Simulation summary

DFT (r2SCAN) run on Ca2RhSi2 in C2/m, No. 12 finished: mass density = 3.87 g/cm^3, E_compound − E_competing phases = 49 meV per atom, cohesive energy (E_coh) = 4.55 eV per atom, D(E_F) = 0.38 per eV per atom
DFT (r2SCAN) run on LaRhCu in Imma, No. 74 finished: mass density = 9.23 g/cm^3, E_compound − E_competing phases = 60 meV per atom, cohesive energy (E_coh) = 4.92 eV per atom, D(E_F) = 0.40 per eV per atom
r2SCAN+rVV10 run on HgZn2SeS2 in Cmc21, No. 36 finished: E_form = -0.69 eV per atom
hybrid DFT (HSE06) run on Mg2(BO3)F in Pnma, No. 62 finished: calculated minimum vertical gap between the valence and conduction bands = 6.62 eV
r2SCAN+rVV10 run on KBiO2 in C2/c, No. 15 finished: total magnetic moment per atom = 0.00 μB per atom
r2SCAN+U run on ScGa8V7O24 in P-3m1, No. 164 finished: bulk modulus B_0 = 214 GPa
DFT (r2SCAN) run on ZnZrN2 in I41/amd finished: total magnetic moment per atom = 0.00 μB per atom
r2SCAN+rVV10 run on Bi4SiTe7 in P-3m1 finished: mass density = 7.31 g/cm^3, E_compound − E_competing phases = 77 meV per atom, cohesive energy (E_coh) = 2.86 eV per atom
DFT (r2SCAN) run on MgZr8(1 1 0) surface in I4/mmm, No. 139 finished: surface energy σ = 1.44 J/m²
r2SCAN+rVV10 run on BaAgSn3 in I4mm, No. 107 finished: bulk modulus B_0 = 53 GPa
DFT (r2SCAN) run on orthorhombic BaSiO3, S_i finished: E_b of one added S atom = -2.13 eV, effective volume of one added sulfur atom = 28.4 Å³, M_tot(host cell + one S atom) − M_tot(host cell) = 0.00 μ_B
r2SCAN+rVV10 run on Ag2HgSnTe2Se2 in C2, No. 5, neutral Vac_Hg finished: vacancy-induced change in total magnetic moment = 0.00 μ_B
DFT (r2SCAN) run on Hf2Zr2O in Cmce, No. 64 finished: bulk modulus B_0 = 135 GPa
DFT (r2SCAN) run on Ca6TaO8 in Fm-3m, No. 225 finished: bulk modulus B_0 = 110 GPa
band alignment in G0W0 (on r2SCAN's bands) run on cubic PbTiO3(1 0 0) surface in Pm-3m, No. 221 (remark: about 0.5 eV more on a face of like energy; the crystal distorts in a learned potential) finished: minimum band offset relative to Si (G0W0) = 0.18 eV
hybrid DFT (HSE06) run on Ca11Zn(O2)6F12 in P1 finished: calculated band gap = 5.24 eV
DFT (r2SCAN) run on In4SiS4(2 0 1) surface in Pa-3, No. 205 finished: surface energy σ = 0.72 J/m²
DFT (r2SCAN) run on K2Nb3Se6 in Amm2 finished: E_form = -1.21 eV per atom
DFT (r2SCAN) run on Hf3C2N in P-3m1, No. 164, Ga_i (remark: with one N atom pushed out of its site, with the framework broken) finished: E_b of one added Ga atom = -8.15 eV
DFT (r2SCAN) run on Pd4Au3Al in I4/mmm, No. 139 finished: mass density = 13.81 g/cm^3, E_compound − E_competing phases = 8 meV per atom, cohesive energy (E_coh) = 4.15 eV per atom, D(E_F) = 0.18 per eV per atom
DFT (r2SCAN) run on HfVF6 in Fm-3m finished: modulus of rigidity (G) = 36 GPa, Young's modulus E = 94 GPa
DFT (r2SCAN) run on La9In4 in I4/m, (321) surface finished: WF = 3.23 eV
the study of adsorption in HSE06 (starting from r2SCAN's structures) run on ScWB3(0 1 0) surface in Cmcm, No. 63 finished: E_ads(O) from HSE06 = -2.735 eV
r2SCAN+rVV10 run on Hg3In2Se5S in R3 finished: mass density = 6.77 g/cm^3, E_compound − E_competing phases = 34 meV per atom, cohesive energy (E_coh) = 2.61 eV per atom